Computed values

At the harmonic transition-state theory on r2SCAN+rVV10//rev-vdW-DF2 level, N2H4* → 2 NH2* on Cp-precovered Ru(0001) (1.3 Cp/nm²) (1.59 nm² cell) (remark: the same calculation in rev-vdW-DF2 missed its lab check on clean surfaces' barriers) shows a decadic logarithm of the forward rate coefficient in s⁻¹ at 200 °C of 9.8, a decadic logarithm of the forward rate coefficient in s⁻¹ at 300 °C of 10.3, a decadic logarithm of the forward rate coefficient in s⁻¹ at 400 °C of 10.7 and a log10 of the reverse rate constant in s⁻¹ at 300 °C, per site at unit coverages of -7.9.

According to harmonic transition-state theory on rev-vdW-DF2, the CFCO* fragmentation step giving CF* + CO* on an Rh(211) slab (remark: this method missed its lab check on barriers) has a decadic logarithm of the forward rate coefficient in s⁻¹ at 200 °C of 6.2, a decadic logarithm of the forward rate coefficient in s⁻¹ at 300 °C of 7.5, a decadic logarithm of the forward rate coefficient in s⁻¹ at 400 °C of 8.5 and a log10 of the reverse rate constant in s⁻¹ at 300 °C, per site at unit coverages of -2.4.

According to harmonic transition-state theory on RPBE//rev-vdW-DF2, the step from cyclo[C(CH)CHCHCHCHCH]* and O* (initial state) to cyclo[C(C)CHCHCHCHCH]* and OH* (final state) on the Mo(110) facet has a 200 °C forward rate constant per site at unit coverages, log10(k/s⁻¹) of -0.2, a 300 °C forward rate constant per site at unit coverages, log10(k/s⁻¹) of 2.1, a 400 °C forward rate constant per site at unit coverages, log10(k/s⁻¹) of 3.8 and a log10 of the reverse rate constant in s⁻¹ at 300 °C, per site at unit coverages of 9.6.

According to harmonic transition-state theory on r2SCAN+rVV10//rev-vdW-DF2, the surface step CH2CH(CH)O* + O* → CHCH(CH)O* + OH* on the (211) face of iridium (remark: the same calculation in rev-vdW-DF2 missed its lab check on barriers) has a 200 °C forward rate constant per site at unit coverages, log10(k/s⁻¹) of -3.5, a 300 °C forward rate constant per site at unit coverages, log10(k/s⁻¹) of -0.6, a 400 °C forward rate constant per site at unit coverages, log10(k/s⁻¹) of 1.5 and a log10 of the reverse rate constant in s⁻¹ at 300 °C, per site at unit coverages of -2.3.